Relaxed structures from a DFT study of TaBr5 adsorbed on Si-terminated TaSi2(10-12) precovered with 6.5 Br per nm²

They can include metastable forms and reference structures, such as a clean host or a free molecule. Learned potentials proposed many of the starting structures, and made any amorphous part.

A slab (Br15Si60Ta28), relaxed in rev-vdW-DF2 with the first 45 atoms held:
103
Lattice="14.3049 0 0 -4.6427 10.6756 0 0 0 27.5" pbc="T T F"
Si 10.787 1.638 6
Si 6.519 2.264 6.038
Si -0.298 5.197 6
Si 9.74 5.822 6.038
Si 2.923 8.755 6
Si -1.344 9.381 6.038
Si 13.721 0.529 6.488
Si 2.636 4.087 6.488
Si 5.857 7.646 6.488
Ta 8.317 0.564 6.88
Si 4.068 1.101 6.86
Ta 11.538 4.123 6.88
Si 7.289 4.66 6.86
Ta 0.454 7.681 6.88
Si 10.509 8.218 6.86
Ta 0.257 3.004 7.31
Ta 3.478 6.563 7.31
Ta 6.698 10.121 7.31
Ta 1.67 0.107 7.74
Ta 4.891 3.665 7.74
Ta 8.112 7.224 7.74
Si 9.069 3.049 7.759
Si -2.015 6.607 7.759
Si 1.205 10.166 7.759
Si 12.182 1.921 8.132
Si 1.098 5.48 8.132
Si 4.319 9.038 8.132
Si 6.761 2.045 8.581
Si 2.493 2.671 8.62
Si 9.981 5.604 8.581
Si 5.714 6.229 8.62
Si -1.103 9.162 8.581
Si 8.935 9.788 8.62
Si 9.695 0.936 9.069
Si -1.389 4.494 9.069
Si 1.831 8.053 9.069
Si 0.042 1.508 9.442
Si 3.263 5.067 9.442
Si 6.483 8.625 9.442
Ta 4.291 0.971 9.461
Ta 7.512 4.53 9.461
Ta 10.733 8.088 9.461
Ta 10.536 3.411 9.891
Ta -0.548 6.97 9.891
Ta 2.672 10.528 9.891
Ta 11.957 0.52 10.282
Si 5.061 3.45 10.317
Ta 0.866 4.079 10.273
Si 8.281 7.018 10.325
Ta 4.085 7.639 10.272
Si -2.813 10.561 10.317
Si 8.184 2.322 10.692
Si 11.404 5.876 10.691
Si 0.311 9.432 10.691
Si 12.78 3.071 11.129
Si 1.687 6.643 11.137
Si 4.92 10.197 11.131
Si 2.654 2.443 11.226
Si 5.87 5.992 11.236
Si 9.092 9.577 11.328
Si 5.681 1.345 11.752
Si 8.874 4.92 11.783
Si -2.194 8.462 11.76
Ta 0.267 1.41 11.982
Ta 3.46 4.979 11.975
Ta 6.682 8.509 11.986
Si 10.415 1.862 12.165
Si -0.68 5.427 12.187
Si 2.547 8.982 12.164
Ta 3.316 0.248 12.388
Ta 6.53 3.79 12.425
Ta 9.757 7.338 12.433
Ta 7.955 0.817 12.799
Ta 11.17 4.374 12.795
Ta 0.081 7.941 12.815
Si 12.211 0.349 12.926
Si 1.12 3.91 12.889
Si 4.319 7.465 12.899
Si 4.171 2.794 13.092
Si 7.352 6.36 13.212
Si -3.666 9.896 13.293
Si 8.844 3.112 13.494
Si -2.263 6.691 13.52
Si 0.985 10.235 13.494
Si -1.182 2.881 13.716
Si 2.002 6.386 13.733
Si 5.214 9.925 13.73
Br 3.297 1.586 14.883
Br 6.203 4.968 14.899
Br 8.876 7.21 15.002
Br 6.819 0.451 15.3
Br 10.065 3.914 15.309
Br -1.06 7.582 15.314
Br -3.871 10.067 15.569
Br 2.392 5.865 15.935
Br 5.585 9.452 15.94
Br -0.826 2.694 15.97
Br 6.16 2.874 18.031
Br -0.24 10.55 18.174
Br 1.993 2.385 18.312
Ta 4.203 2.11 19.273
Br 4.034 4.344 20.339
Br 4.435 1.059 21.452

A slab (Br15Si60Ta28), relaxed in rev-vdW-DF2 with the first 45 atoms held:
103
Lattice="14.3049 0 0 -4.6427 10.6756 0 0 0 27.5" pbc="T T F"
Si 10.787 1.638 6
Si 6.519 2.264 6.038
Si -0.298 5.197 6
Si 9.74 5.822 6.038
Si 2.923 8.755 6
Si -1.344 9.381 6.038
Si 13.721 0.529 6.488
Si 2.636 4.087 6.488
Si 5.857 7.646 6.488
Ta 8.317 0.564 6.88
Si 4.068 1.101 6.86
Ta 11.538 4.123 6.88
Si 7.289 4.66 6.86
Ta 0.454 7.681 6.88
Si 10.509 8.218 6.86
Ta 0.257 3.004 7.31
Ta 3.478 6.563 7.31
Ta 6.698 10.121 7.31
Ta 1.67 0.107 7.74
Ta 4.891 3.665 7.74
Ta 8.112 7.224 7.74
Si 9.069 3.049 7.759
Si -2.015 6.607 7.759
Si 1.205 10.166 7.759
Si 12.182 1.921 8.132
Si 1.098 5.48 8.132
Si 4.319 9.038 8.132
Si 6.761 2.045 8.581
Si 2.493 2.671 8.62
Si 9.981 5.604 8.581
Si 5.714 6.229 8.62
Si -1.103 9.162 8.581
Si 8.935 9.788 8.62
Si 9.695 0.936 9.069
Si -1.389 4.494 9.069
Si 1.831 8.053 9.069
Si 0.042 1.508 9.442
Si 3.263 5.067 9.442
Si 6.483 8.625 9.442
Ta 4.291 0.971 9.461
Ta 7.512 4.53 9.461
Ta 10.733 8.088 9.461
Ta 10.536 3.411 9.891
Ta -0.548 6.97 9.891
Ta 2.672 10.528 9.891
Ta 11.957 0.521 10.283
Si 5.06 3.451 10.317
Ta 0.866 4.08 10.272
Si 8.281 7.017 10.325
Ta 4.085 7.639 10.271
Si -2.813 10.562 10.316
Si 8.183 2.321 10.69
Si 11.404 5.875 10.693
Si 0.311 9.434 10.69
Si 12.78 3.072 11.133
Si 1.687 6.643 11.134
Si 4.921 10.197 11.13
Si 2.654 2.444 11.227
Si 5.87 5.991 11.236
Si 9.09 9.576 11.328
Si 5.679 1.347 11.751
Si 8.876 4.918 11.783
Si -2.194 8.462 11.759
Ta 0.267 1.41 11.982
Ta 3.46 4.979 11.976
Ta 6.681 8.507 11.988
Si 10.415 1.862 12.162
Si -0.68 5.43 12.186
Si 2.549 8.981 12.168
Ta 3.314 0.249 12.388
Ta 6.53 3.788 12.425
Ta 9.757 7.336 12.433
Ta 7.952 0.818 12.797
Ta 11.173 4.372 12.8
Ta 0.082 7.945 12.811
Si 12.212 0.352 12.929
Si 1.119 3.913 12.888
Si 4.321 7.46 12.897
Si 4.169 2.794 13.097
Si 7.351 6.355 13.21
Si -3.667 9.895 13.286
Si 8.844 3.108 13.491
Si -2.262 6.693 13.523
Si 0.984 10.241 13.492
Si -1.171 2.888 13.729
Si 2 6.392 13.728
Si 5.207 9.922 13.724
Br 3.285 1.592 14.894
Br 6.219 4.954 14.906
Br 8.886 7.201 15.003
Br 6.806 0.477 15.307
Br 10.056 3.902 15.304
Br -1.046 7.606 15.3
Br -3.874 10.056 15.56
Br 2.383 5.89 15.931
Br 5.563 9.431 15.935
Br -0.781 2.696 15.977
Br 11.611 5.68 17.984
Br 8.333 8.741 18.451
Br 8.256 5.306 18.587
Ta 9.942 7.046 19.163
Br -2.644 8.839 19.288
Br 9.881 6.632 21.531

A slab (Br15Si60Ta28), relaxed in rev-vdW-DF2 with the first 45 atoms held:
103
Lattice="14.3049 0 0 -4.6427 10.6756 0 0 0 27.5" pbc="T T F"
Si 10.787 1.638 6
Si 6.519 2.264 6.038
Si -0.298 5.197 6
Si 9.74 5.822 6.038
Si 2.923 8.755 6
Si -1.344 9.381 6.038
Si 13.721 0.529 6.488
Si 2.636 4.087 6.488
Si 5.857 7.646 6.488
Ta 8.317 0.564 6.88
Si 4.068 1.101 6.86
Ta 11.538 4.123 6.88
Si 7.289 4.66 6.86
Ta 0.454 7.681 6.88
Si 10.509 8.218 6.86
Ta 0.257 3.004 7.31
Ta 3.478 6.563 7.31
Ta 6.698 10.121 7.31
Ta 1.67 0.107 7.74
Ta 4.891 3.665 7.74
Ta 8.112 7.224 7.74
Si 9.069 3.049 7.759
Si -2.015 6.607 7.759
Si 1.205 10.166 7.759
Si 12.182 1.921 8.132
Si 1.098 5.48 8.132
Si 4.319 9.038 8.132
Si 6.761 2.045 8.581
Si 2.493 2.671 8.62
Si 9.981 5.604 8.581
Si 5.714 6.229 8.62
Si -1.103 9.162 8.581
Si 8.935 9.788 8.62
Si 9.695 0.936 9.069
Si -1.389 4.494 9.069
Si 1.831 8.053 9.069
Si 0.042 1.508 9.442
Si 3.263 5.067 9.442
Si 6.483 8.625 9.442
Ta 4.291 0.971 9.461
Ta 7.512 4.53 9.461
Ta 10.733 8.088 9.461
Ta 10.536 3.411 9.891
Ta -0.548 6.97 9.891
Ta 2.672 10.528 9.891
Ta 11.97 0.51 10.331
Si 5.091 3.456 10.328
Ta 0.869 4.081 10.286
Si 8.258 7.025 10.347
Ta 4.096 7.65 10.282
Si -2.826 10.572 10.324
Si 8.154 2.303 10.678
Si 11.393 5.877 10.727
Si 0.302 9.438 10.687
Si 2.679 2.424 11.181
Si 12.764 3.151 11.177
Si 5.927 5.974 11.182
Si 4.929 10.2 11.195
Si 1.685 6.645 11.28
Si 9.101 9.563 11.339
Si 8.933 4.894 11.62
Si -2.211 8.485 11.713
Si 5.719 1.33 11.787
Ta 0.303 1.486 11.942
Si 10.316 1.879 12.05
Ta 3.501 4.956 11.982
Ta 6.666 8.489 11.977
Si 2.462 8.983 12.109
Si -0.651 5.508 12.157
Ta 3.35 0.227 12.38
Ta 6.603 3.78 12.519
Ta 9.692 7.296 12.545
Ta 7.985 0.849 12.828
Si 4.313 7.315 12.84
Ta 0.036 8.051 12.849
Si 1.055 3.979 12.897
Si 12.328 1.046 12.972
Si 4.182 2.784 13.029
Ta 11.167 4.43 12.965
Si 7.203 6.325 13.227
Si -3.661 10.016 13.263
Si 8.921 3.162 13.495
Si -2.249 6.771 13.46
Si 1.045 10.315 13.719
Si -0.975 3.098 13.852
Si 4.353 9.346 13.858
Si 2.72 5.235 14.312
Br 7.129 9.876 14.343
Br 3.164 1.623 14.757
Br 1.422 7.03 14.977
Br 6.223 3.452 15.172
Ta 8.447 5.012 15.172
Br -1.495 8.047 15.236
Br 8.89 1.516 15.349
Br 9.464 7.41 15.251
Br -4.01 10.416 15.523
Br 10.961 4.492 15.644
Br 6.346 6.65 15.579
Br 1.027 10.456 16.03
Br -0.415 3.007 16.072
Br 4.234 8.985 16.129
Br 3.101 4.591 16.429
Br 8.277 4.706 17.665

A slab (Br15Si60Ta28), relaxed in rev-vdW-DF2 with the first 45 atoms held:
103
Lattice="14.3049 0 0 -4.6427 10.6756 0 0 0 27.5" pbc="T T F"
Si 10.787 1.638 6
Si 6.519 2.264 6.038
Si -0.298 5.197 6
Si 9.74 5.822 6.038
Si 2.923 8.755 6
Si -1.344 9.381 6.038
Si 13.721 0.529 6.488
Si 2.636 4.087 6.488
Si 5.857 7.646 6.488
Ta 8.317 0.564 6.88
Si 4.068 1.101 6.86
Ta 11.538 4.123 6.88
Si 7.289 4.66 6.86
Ta 0.454 7.681 6.88
Si 10.509 8.218 6.86
Ta 0.257 3.004 7.31
Ta 3.478 6.563 7.31
Ta 6.698 10.121 7.31
Ta 1.67 0.107 7.74
Ta 4.891 3.665 7.74
Ta 8.112 7.224 7.74
Si 9.069 3.049 7.759
Si -2.015 6.607 7.759
Si 1.205 10.166 7.759
Si 12.182 1.921 8.132
Si 1.098 5.48 8.132
Si 4.319 9.038 8.132
Si 6.761 2.045 8.581
Si 2.493 2.671 8.62
Si 9.981 5.604 8.581
Si 5.714 6.229 8.62
Si -1.103 9.162 8.581
Si 8.935 9.788 8.62
Si 9.695 0.936 9.069
Si -1.389 4.494 9.069
Si 1.831 8.053 9.069
Si 0.042 1.508 9.442
Si 3.263 5.067 9.442
Si 6.483 8.625 9.442
Ta 4.291 0.971 9.461
Ta 7.512 4.53 9.461
Ta 10.733 8.088 9.461
Ta 10.536 3.411 9.891
Ta -0.548 6.97 9.891
Ta 2.672 10.528 9.891
Ta 11.957 0.52 10.282
Si 5.061 3.45 10.317
Ta 0.866 4.079 10.272
Si 8.281 7.018 10.325
Ta 4.085 7.639 10.272
Si -2.813 10.561 10.317
Si 8.184 2.322 10.692
Si 11.404 5.876 10.691
Si 0.311 9.432 10.692
Si 12.781 3.071 11.129
Si 1.687 6.643 11.137
Si 4.92 10.197 11.13
Si 2.654 2.443 11.226
Si 5.87 5.992 11.236
Si 9.092 9.577 11.328
Si 5.681 1.345 11.752
Si 8.874 4.92 11.783
Si -2.194 8.462 11.76
Ta 0.268 1.41 11.982
Ta 3.46 4.978 11.975
Ta 6.682 8.509 11.986
Si 10.415 1.862 12.165
Si -0.68 5.427 12.186
Si 2.547 8.982 12.164
Ta 3.315 0.248 12.389
Ta 6.53 3.79 12.425
Ta 9.757 7.338 12.433
Ta 7.955 0.817 12.799
Ta 11.17 4.373 12.795
Ta 0.081 7.941 12.816
Si 12.211 0.35 12.926
Si 1.119 3.91 12.888
Si 4.319 7.465 12.899
Si 4.171 2.794 13.092
Si 7.353 6.36 13.211
Si -3.666 9.896 13.292
Si 8.844 3.112 13.494
Si -2.263 6.691 13.519
Si 0.985 10.235 13.495
Si -1.182 2.881 13.715
Si 2 6.383 13.733
Si 5.214 9.924 13.729
Br 3.296 1.588 14.885
Br 6.203 4.969 14.898
Br 8.877 7.21 15.002
Br 6.822 0.453 15.299
Br 10.066 3.914 15.309
Br -1.062 7.582 15.314
Br -3.874 10.067 15.568
Br 2.389 5.857 15.935
Br 5.585 9.452 15.94
Br -0.823 2.703 15.969
Br 6.001 2.875 17.999
Br -0.216 10.449 18.143
Br 1.881 2.136 18.373
Ta 4.126 1.979 19.279
Br 3.852 4.184 20.383
Br 4.479 0.916 21.435

A slab (Br15Si60Ta28), relaxed in rev-vdW-DF2 with the first 45 atoms held:
103
Lattice="14.3049 0 0 -4.6427 10.6756 0 0 0 27.5" pbc="T T F"
Si 10.787 1.638 6
Si 6.519 2.264 6.038
Si -0.298 5.197 6
Si 9.74 5.822 6.038
Si 2.923 8.755 6
Si -1.344 9.381 6.038
Si 13.721 0.529 6.488
Si 2.636 4.087 6.488
Si 5.857 7.646 6.488
Ta 8.317 0.564 6.88
Si 4.068 1.101 6.86
Ta 11.538 4.123 6.88
Si 7.289 4.66 6.86
Ta 0.454 7.681 6.88
Si 10.509 8.218 6.86
Ta 0.257 3.004 7.31
Ta 3.478 6.563 7.31
Ta 6.698 10.121 7.31
Ta 1.67 0.107 7.74
Ta 4.891 3.665 7.74
Ta 8.112 7.224 7.74
Si 9.069 3.049 7.759
Si -2.015 6.607 7.759
Si 1.205 10.166 7.759
Si 12.182 1.921 8.132
Si 1.098 5.48 8.132
Si 4.319 9.038 8.132
Si 6.761 2.045 8.581
Si 2.493 2.671 8.62
Si 9.981 5.604 8.581
Si 5.714 6.229 8.62
Si -1.103 9.162 8.581
Si 8.935 9.788 8.62
Si 9.695 0.936 9.069
Si -1.389 4.494 9.069
Si 1.831 8.053 9.069
Si 0.042 1.508 9.442
Si 3.263 5.067 9.442
Si 6.483 8.625 9.442
Ta 4.291 0.971 9.461
Ta 7.512 4.53 9.461
Ta 10.733 8.088 9.461
Ta 10.536 3.411 9.891
Ta -0.548 6.97 9.891
Ta 2.672 10.528 9.891
Ta 11.957 0.52 10.282
Si 5.06 3.451 10.317
Ta 0.867 4.08 10.272
Si 8.281 7.018 10.325
Ta 4.085 7.639 10.272
Si -2.814 10.562 10.316
Si 8.184 2.322 10.691
Si 11.403 5.875 10.691
Si 0.31 9.433 10.691
Si 12.781 3.071 11.131
Si 1.687 6.643 11.136
Si 4.921 10.197 11.13
Si 2.655 2.445 11.226
Si 5.871 5.991 11.238
Si 9.09 9.576 11.329
Si 5.678 1.348 11.75
Si 8.874 4.919 11.785
Si -2.195 8.462 11.761
Ta 0.268 1.41 11.982
Ta 3.461 4.979 11.976
Ta 6.68 8.507 11.988
Si 10.416 1.863 12.162
Si -0.68 5.427 12.184
Si 2.55 8.98 12.168
Ta 3.31 0.249 12.389
Ta 6.531 3.787 12.427
Ta 9.756 7.336 12.434
Ta 7.954 0.819 12.795
Ta 11.173 4.372 12.796
Ta 0.08 7.939 12.814
Si 12.214 0.357 12.928
Si 1.123 3.916 12.887
Si 4.323 7.464 12.9
Si 4.169 2.795 13.098
Si 7.351 6.358 13.217
Si -3.669 9.895 13.291
Si 8.848 3.11 13.496
Si -2.263 6.69 13.519
Si 0.975 10.234 13.482
Si -1.16 2.901 13.727
Si 2.011 6.4 13.733
Si 5.223 9.939 13.729
Br 3.283 1.589 14.882
Br 6.226 4.956 14.904
Br 8.883 7.206 15.005
Br 6.808 0.464 15.296
Br 10.077 3.907 15.307
Br -1.058 7.576 15.312
Br -3.886 10.068 15.564
Br 2.409 5.907 15.937
Br 5.582 9.471 15.941
Br -0.764 2.727 15.972
Br 5.115 2.94 17.967
Br -0.522 10.355 18
Br 8.349 1.887 18.323
Br 2.651 9.33 18.702
Ta 6.157 0.844 18.805
Br 5.843 1.098 21.161

A slab (Br15Si60Ta28), relaxed in rev-vdW-DF2 with the first 45 atoms held:
103
Lattice="14.3049 0 0 -4.6427 10.6756 0 0 0 27.5" pbc="T T F"
Si 10.787 1.638 6
Si 6.519 2.264 6.038
Si -0.298 5.197 6
Si 9.74 5.822 6.038
Si 2.923 8.755 6
Si -1.344 9.381 6.038
Si 13.721 0.529 6.488
Si 2.636 4.087 6.488
Si 5.857 7.646 6.488
Ta 8.317 0.564 6.88
Si 4.068 1.101 6.86
Ta 11.538 4.123 6.88
Si 7.289 4.66 6.86
Ta 0.454 7.681 6.88
Si 10.509 8.218 6.86
Ta 0.257 3.004 7.31
Ta 3.478 6.563 7.31
Ta 6.698 10.121 7.31
Ta 1.67 0.107 7.74
Ta 4.891 3.665 7.74
Ta 8.112 7.224 7.74
Si 9.069 3.049 7.759
Si -2.015 6.607 7.759
Si 1.205 10.166 7.759
Si 12.182 1.921 8.132
Si 1.098 5.48 8.132
Si 4.319 9.038 8.132
Si 6.761 2.045 8.581
Si 2.493 2.671 8.62
Si 9.981 5.604 8.581
Si 5.714 6.229 8.62
Si -1.103 9.162 8.581
Si 8.935 9.788 8.62
Si 9.695 0.936 9.069
Si -1.389 4.494 9.069
Si 1.831 8.053 9.069
Si 0.042 1.508 9.442
Si 3.263 5.067 9.442
Si 6.483 8.625 9.442
Ta 4.291 0.971 9.461
Ta 7.512 4.53 9.461
Ta 10.733 8.088 9.461
Ta 10.536 3.411 9.891
Ta -0.548 6.97 9.891
Ta 2.672 10.528 9.891
Ta 11.943 0.525 10.31
Si 5.043 3.427 10.325
Ta 0.874 4.077 10.316
Si 8.291 7.032 10.307
Ta 4.083 7.606 10.318
Si -2.816 10.581 10.314
Si 8.161 2.291 10.69
Si 11.401 5.878 10.686
Si 0.271 9.47 10.734
Si 2.776 2.485 11.132
Si 12.776 3.05 11.104
Si 5.898 5.988 11.216
Si 1.679 6.602 11.236
Si 4.917 10.239 11.159
Si 9.114 9.579 11.264
Si 8.906 4.953 11.731
Si -2.183 8.475 11.744
Si 5.68 1.285 11.839
Ta 6.733 8.563 11.949
Ta 0.281 1.411 12.038
Ta 3.501 4.921 11.974
Si 2.41 8.963 11.969
Si 10.42 1.882 12.058
Si -0.762 5.523 12.102
Ta 6.597 3.774 12.322
Ta 3.192 0.322 12.43
Ta 9.771 7.338 12.416
Ta 11.186 4.456 12.842
Ta 0.089 7.986 12.826
Ta 8.001 0.853 12.933
Si 1.097 4.066 12.905
Si 4.429 7.933 12.88
Si 12.232 0.429 13.004
Si 7.416 6.393 13.164
Si 4.324 2.762 13.265
Si -3.746 9.752 13.3
Si 8.88 3.224 13.455
Si -1.147 3.051 13.616
Si -2.219 6.81 13.672
Si 5.418 10.041 13.694
Br 1.75 1.828 14.226
Si 1.097 6.053 14.173
Si 1.937 9.708 14.16
Br 3.873 6.197 14.386
Br -0.476 9.917 14.671
Br 6.786 4.748 14.875
Ta 10.397 1.912 15.031
Br 8.851 7.323 14.959
Br 10.629 4.481 15.456
Br 7.871 1.446 15.58
Br 4.488 2.583 15.603
Br -3.95 9.952 15.62
Br 13.01 2.232 15.858
Br -1.931 7.115 15.934
Br 5.985 9.905 15.963
Br 2.402 8.786 16.184
Br 1.166 5.188 16.293
Br 10.267 2.109 17.659
